Computed values

[DFT (r2SCAN)] AsGa₇Sb₆ (space group Imm2), neutral arsenic-on-antimony antisite (As_Sb) (site 2 of 3), 28-atom simulation cell: calculated gap between filled and empty levels = 0.154 eV
[rVV10] ordered Sn₀.₅Ge₀.₀₆₂₅Si₀.₄₃₇₅ (space group P4̄): calculated gap between filled and empty levels = 0.092 eV
[DFT (LDA)] monoclinic As₂Te₃, niobium dopant on an arsenic site (Nb_As) (3-fold site), site fraction 1/12: calculated gap between filled and empty levels = 0.000 eV
[DFT (PBEsol)] Mg2Pb5S7 (space group C2/m), neutral S interstitial, 42-atom cell: calculated gap between filled and empty levels = 0.129 eV
[hybrid DFT (HSE06)] thenardite-type Cd₂O₄Si, neutral silicon vacancy defect (Vac_Si), 28-atom simulation cell: calculated gap between filled and empty levels = 0.913 eV, net spin moment of the cell = 4 μB, largest spin moment on one atom = 0.944 μB
[SCAN+rVV10] cubic GaSb, ruthenium dopant on a gallium site (Ru_Ga), site fraction 1/16: calculated gap between filled and empty levels = 0.000 eV
[r2SCAN+D3(BJ)] In9Ga3SbSe11 (space group P3), far pair: calculated gap between filled and empty levels = 0.000 eV
[DFT (r2SCAN)] Ga5Al3As2Sb6 (space group Pm), C substituting for As (next to 2 Al and 2 Ga), 1 in 4: calculated gap between filled and empty levels = 0.000 eV
[GW (G0W0 from r2SCAN)] FMg₆Nb₄O₁₅ (space group Cm): calculated gap between filled and empty levels = 3.140 eV
[r2SCAN+rVV10] ordered HgSn₀.₅Si₀.₅As₂ (space group I4̄): calculated gap between filled and empty levels = 0.000 eV
[r2SCAN0] AlGaMg₃N₄ (space group Cc), neutral magnesium vacancy defect (Vac_Mg) (site 3 of 3), 36-atom simulation cell: calculated gap between filled and empty levels = 0.000 eV, largest spin moment on one atom = 0.533 μB
[r2SCAN+SOC] PtS₃TeZr (space group P3m1): calculated gap between filled and empty levels = 0.176 eV
[hybrid DFT (HSE06)] SrS2 (space group C2/c), Cl substituting for S, 1 in 16: calculated gap between filled and empty levels = 0.000 eV
[hybrid DFT (HSE06)] palmierite-type Ba₃Nb₂O₈ (space group R3̄m), sodium dopant on a niobium site (Na_Nb), site fraction 1/4: calculated gap between filled and empty levels = 1.905 eV, net spin moment of the cell = 4 μB, largest spin moment on one atom = 0.868 μB
[hybrid DFT (HSE06)] zinc-blende HgSe (space group F-43m), Sc substituting for Hg, 1 in 16: calculated gap between filled and empty levels = 0.000 eV
[hybrid DFT (HSE06)] ordered In₀.₅Al₁.₅BP₃ (space group P3m1), neutral phosphorus vacancy defect (Vac_P) (site 6 of 6), 36-atom simulation cell: calculated gap between filled and empty levels = 0.673 eV, net spin moment of the cell = 1 μB, largest spin moment on one atom = 0.143 μB